Computed values

ZrAlGe (space group I4/mmm) by r2SCAN => heat of formation -0.56 eV atom⁻¹
YNiAl4Ge2 (space group R-3m) by r2SCAN => average volume per atom 18.4 Å^3/atom
K2NaBF6 (space group Fm-3m) by HSE06 => theoretical energy gap 9.20 eV
DyPt2Be3 (space group P6/mmm) by r2SCAN (remark: 4f levels left out) => theoretical energy gap 0.00 eV
potassium beryllium phosphide K4BeP2 (space group R-3m) by r2SCAN => heat of formation -0.52 eV atom⁻¹
LaPd2Al2 intermetallic (space group I4/mmm) by r2SCAN => theoretical density 6.73 g/cm^3, cohesive energy per atom 4.69 eV atom⁻¹, electronic DOS g(E_F) 0.689 per eV per atom
Mg2PdPt intermetallic (space group I4/mmm) by PBEsol => lowest principal resistivity ρ_min at 300 K (phonon scattering only) 2.33 uOhm cm, ratio of the largest to the smallest principal resistivity 1.48, phonon-limited electrical resistivity at 77 K from the Ziman formula 0.54 uOhm cm, phonon-limited TCR at 300 K 0.36 % per K, τ_Drude(300 K) 36.2 fs, ħω_p (PBEsol) 6.74 eV
ScCuAsI (space group P-3m1) by HSE06 => theoretical minimum direct band gap 1.98 eV
Rh4SiP (space group P4/mmm) by r2SCAN => net magnetization 0.00 μB per atom
NaOH (space group P2_1) by r2SCAN (remark: without LO-TO splitting) => top zone-centre optical mode 3660 cm⁻¹
Rb2CdGe4 (space group Imm2) by r2SCAN, of the electrons alone, at long wavelengths => linear birefringence 1.009, refr. index 2.544
cadmium tin phosphide CdSn3P8 (space group R-3) by PBEsol => bulk elastic modulus 74 GPa
Li2TlBi3F16 (space group P-4) by r2SCAN => average volume per atom 13.8 Å^3/atom
potassium copper selenide KCu6Se6 (space group Fmmm) by r2SCAN => theoretical density 4.71 g/cm^3, cohesive energy per atom 3.36 eV atom⁻¹, electronic DOS g(E_F) 0.55 per eV per atom
BiCl3 (space group Pnma) by r2SCAN+D4 => m_e* 0.74 m0
BaHgSbH (space group P4/nmm) by r2SCAN+rVV10 => average volume per atom 24.6 Å^3/atom
CoGe2 (space group Fm-3m) by phonons alone in PBEsol, at 300 K => 300 K mean free path of conduction electrons 5.9 nm
lithium cadmium oxide LiCdO (space group P-3m1) by HSE06 => net magnetization 0.00 μB per atom
rubidium silver oxide RbAgO2 (space group Cmcm) by r2SCAN+rVV10 => net magnetization 0.00 μB per atom
NaMn2SbS (space group P4mm) by r2SCAN (remark: or more) => highest hole effective mass in any crystal direction 50 m0
Nd2SbTe3 (space group Pccm) by r2SCAN+rVV10, from the Fermi surface => mean intraband plasma frequency 4.59 eV
CsIrPbH6 (space group R3m) by r2SCAN => average volume per atom 16.5 Å^3/atom
calcium ytterbium nickel hydride CaYbNi2H4 (space group P4/mmm) by r2SCAN => average volume per atom 10.3 Å^3/atom
CaMg4GeSi2 (space group P4/mmm) by r2SCAN => net magnetization 0.00 μB per atom
Sb2S2BrCl (space group Pmn2_1) by derived from a calculation of effective masses (r2SCAN on HSE06+D3's structure, without spin-orbit coupling) => electron DOS effective mass m*_de (limited, r2SCAN) 1.80 m0
Pa2Os3Al9 (space group Cmcm) by PBEsol, quasi-harmonic to first order => direction-averaged linear CTE at 300 K from PBEsol 8.1 ×10⁻⁶ K⁻¹, average linear thermal expansion coefficient from 300 to 1000 K calculated with PBEsol 8.9 ×10⁻⁶ K⁻¹, mode-averaged Grüneisen parameter at 300 K calculated with the PBEsol functional 1.65, PBEsol thermal pressure coefficient at 300 K 3.71 MPa/K
manganese bromide MnBr2 (space group Pnnm) by r2SCAN+U+rVV10, averaged at 300 K => ⟨m_h*⟩ 1.19 m0
monoclinic Ho2O3 by HSE06 (remark: 4f levels left out) => theoretical minimum direct band gap 5.84 eV [experimental value: Ho2O3 (Ia-3): band gap 5.3 eV]
ZrC2N2S3 (space group Imm2) by a learned potential, harmonic, on a structure that the potential relaxed and DFT didn't => lowest zone-center optical phonon frequency (MLIP, imaginary shown as negative) 18 cm⁻¹, maximum phonon frequency at Γ from a machine-learned interatomic potential (no NAC) 1998 cm⁻¹, lowest phonon frequency at cell-doubling wavevectors from a machine-learning potential (negative if imaginary) 11 cm⁻¹, MLIP maximum phonon frequency 2006 cm⁻¹
SrCaIBr3 (space group P21) by r2SCAN+rVV10 => average volume per atom 32.5 Å^3/atom
BaLa3Bi4 (space group Pm-3m) by r2SCAN => average volume per atom 38.7 Å^3/atom
thulium scandium telluride Tm3ScTe6 (space group Fdd2) by r2SCAN => average volume per atom 33.0 Å^3/atom